DFT results

The vacancy-O pair (V$_{\mathrm{C}}$–O$_{\mathrm{C}}$) in 4H-SiC in P6$_{3}$mc (4H polytype, charge -1, spin 1/2, on the hexagonal site of C and the quasi-cubic site of C, about Cs symmetry, nucleus: Si with 2 C at 2.19 to 2.20 Å and 3 Si at 2.30 to 2.42 Å, with the most spin) was studied in HSE06 (remark: the isotropic part lacks core polarization), where its principal ²⁹Si hyperfine value (smallest in size) equals -756 MHz, its principal ²⁹Si hyperfine value (middle in size) equals -763 MHz and its principal ²⁹Si hyperfine value (largest in size) equals -782 MHz. The F-As pair (F$_{\mathrm{i}}$–As$_{\mathrm{Si}}$) in diamond cubic Si (charge +1, spin 1/2, about Cs symmetry, nucleus: Si with 1 F at 1.84 Å, 2 Si at 2.32 Å and 1 As at 2.40 Å, with the most spin) was studied in HSE06 (remark: this charge is never the stable one; probably depends on the cell's size; the isotropic part lacks core polarization), where its principal ²⁹Si hyperfine value (smallest in size) equals -138 MHz, its principal ²⁹Si hyperfine value (middle in size) equals -138 MHz and its principal ²⁹Si hyperfine value (largest in size) equals -213 MHz. The C-Al pair (C$_{\mathrm{Si}}$–Al$_{\mathrm{Si}}$) in beta-Si$_{3}$N$_{4}$ in P6$_{3}$/m (charge 0, spin 1/2, about C1 symmetry, nucleus: Si with 4 N at 1.72 to 1.74 Å, 1.72 Å from the atom with the most spin, the lower in isotropic coupling's size of 2 such) was studied in HSE06 (remark: the isotropic part lacks core polarization), where its principal ²⁹Si hyperfine value (smallest in size) equals 28.3 MHz, its principal ²⁹Si hyperfine value (middle in size) equals 29.8 MHz and its principal ²⁹Si hyperfine value (largest in size) equals 31.3 MHz.